{"compound": "wurtzite gallium nitride", "system": "F-on-N substitution adjacent to a Mn-on-Ga substitution (F_N–Mn_Ga), charge -1, spin 5/2, about C1 symmetry, nucleus: Ga with 4 N at 1.91 to 1.96 Å, 3.19 Å from the atom with the most spin", "method": "PBEsol on HSE06 geometries", "remark": "the isotropic part lacks core polarization", "A_iso(⁶⁹Ga) [MHz]": 13.1, "anisotropic part (A∥ − a_iso)/2 of the ⁶⁹Ga hyperfine interaction [MHz]": 0.77}
{"compound": "zinc-blende gallium arsenide", "space_group": "F-43m", "system": "interstitial Ta atom (Ta_i), charge +1, spin 1, about C3v symmetry, nucleus: Ga with 4 As at 2.44 to 2.48 Å, 4.75 Å from the atom with the most spin, mean of 3 alike", "method": "DD-PBE0 on HSE06 geometries", "remark": "the isotropic part lacks core polarization", "A_iso(⁶⁹Ga) [MHz]": 8.13, "anisotropic part (A∥ − a_iso)/2 of the ⁶⁹Ga hyperfine interaction [MHz]": 0.34}
{"compound": "beta-gallium oxide", "space_group": "C2/m", "system": "Mg-on-Ga substitution adjacent to a Mg-on-Ga substitution (Mg_Ga–Mg_Ga), charge 0, spin 1, on the Ga site with 4 O at a mean 1.84 Å and the Ga site with 6 O at a mean 2.00 Å, about C1 symmetry, nucleus: Ga with 4 O at 1.81 to 1.90 Å, 4.82 Å from the atom with the most spin", "method": "r2SCAN on HSE06 geometries", "remark": "the isotropic part lacks core polarization; in a test radical the isotropic part was over 25% off the all-electron value", "A_iso(⁶⁹Ga) [MHz]": -33.3, "anisotropic part (A∥ − a_iso)/2 of the ⁶⁹Ga hyperfine interaction [MHz]": 0.54}